Calculated properties

Q: What does revPBE give for tetragonal CoNiAlIn (space group I4/mmm) (remark: doubtful: it includes the strain energy of another functional's geometry)?
A: The energy of mixing from CoNiIn2 and CoNiAl2 in the P4/mmm structure is 90.50 meV/atom.